{"compound": "VPd7", "space_group": "I4/mmm", "system": "-1% [110] uniaxial strain", "method": "PET-OMAD-S (machine-learned potential)", "remark": "without LO-TO splitting", "top zone-centre optical mode [1/cm]": 238}
{"compound": "SrAlGaB2O7", "space_group": "R3", "system": "-1.5% (0001) biaxial strain", "method": "r2SCAN0", "average volume per atom [Å^3/atom]": 13.9}
{"compound": "ordered Mg0.2Cd0.8Se", "space_group": "I-4m2", "method": "r2SCAN", "formation energy from the elements [eV per atom]": -0.89}
{"compound": "WPt2Cu", "space_group": "P4/mmm", "system": "-0.75% (100) biaxial strain", "method": "HSE06", "frequency of the lowest Γ-point optical mode (negative values denote imaginary frequencies) [1/cm]": 105.8}
{"compound": "Zn2HfO4", "space_group": "C2/m", "system": "+0.5% (010) biaxial strain", "method": "PBEsol", "energy difference ΔE with respect to the unstrained lattice [meV/atom]": 0.474, "mean in-plane stress σ_∥ (positive = tensile) [GPa]": 1.198}
{"compound": "Zr4PdPt3Ge4", "space_group": "P-43m", "method": "r2SCAN", "average electron effective mass [m_0]": 0.92}
{"compound": "Mo2N", "space_group": "P63/mmc", "method": "r2SCAN", "mean density of states in a window of roughly ±0.2 eV centred on E_F [states/eV per atom]": 0.760, "orientationally averaged unscreened plasma frequency [eV]": 5.335, "ω_p (basal plane) [eV]": 5.174, "Drude plasma frequency for light polarized along c [eV]": 5.644, "bulk resistivity × MFP, directional mean [10⁻¹⁶ Ω m²]": 7.305, "ρλ perpendicular to the c-axis [10⁻¹⁶ Ω m²]": 7.886}
{"compound": "Pb2ZnO2Br2", "space_group": "C2/m", "method": "M06-SX", "calculated lowest direct bandgap [eV]": 3.684}
{"compound": "Ag2Sb2SeS5", "space_group": "Cm", "method": "r2SCAN", "ρ [g/cm^3]": 5.118, "average nearest-neighbor distance [Å]": 2.420, "lattice parameter along the a axis [Å]": 13.78, "lattice parameter b [Å]": 3.897, "lattice constant c [Å]": 8.443, "angle between the a and c axes of the conventional cell [degrees]": 90.53}
{"compound": "BaSeSO6", "space_group": "R3", "system": "-0.8% (0001) biaxial strain", "method": "rVV10", "calculated lowest direct bandgap [eV]": 3.038}
{"compound": "Sc2RuMg", "space_group": "P4/mmm", "system": "1.5 GPa", "method": "r2SCAN", "mean density of states in a window of roughly ±0.2 eV centred on E_F [states/eV per atom]": 0.483, "Fermi-surface average of v_F [10⁵ m/s]": 3.659}
{"compound": "Ba2H3Cl", "space_group": "P-3m1", "method": "mBEEF", "calculated lowest direct bandgap [eV]": 3.383}